DFT results

| compound | system | method | remark | C 1s core-electron binding energy (CEBE) from the adsorbate-free substrate's vacuum level on a scale anchored to one measured line [eV] |
|---|---|---|---|---|
| amorphous SiO<sub>2</sub> bearing 4.1 OH groups per square nanometer | C atom (in C8H25MoN4; bonded to 3 H and N; one of 8 alike) of reacted Mo(NMe2)4 (turned into C8H25MoN4 (with H from the slab, on O)), adsorbed at a surface density of 0.69 × 10¹⁴ per cm² | PBEsol ΔSCF on r2SCAN+rVV10 geometries | its lab check passed, but had no case like this; one small patch, and a learned potential made the glass; the surface is metastable, as it has a lower form; other products may be lower | 290.28 |